Simulation summary

At the ωB97X-D3(BJ) level, gaseous SbOBr3 (name: tribromooxoantimony) shows a Sb-O distance of 1.786 Å, a Sb-Br distance (center to ligand) of 2.426 Å, a Br-Sb-Br angle of 102 degrees and a Br-Sb-O angle of 116 degrees.
At the ωB97X-D3(BJ) level, gaseous SbOCl⁺ (doublet, cation of: chlorooxoantimony) shows a Sb-O distance of 1.910 Å, a Sb-Cl distance of 2.232 Å and a Cl-Sb-O angle of 93 degrees.
According to B3LYP-D4/C-PCM, aqueous Sb(OH)2-OSb(OH)2 (before any attack on the bond shown by the dash) has a Sb-O distance (bond to the leaving group) of 2.007 Å.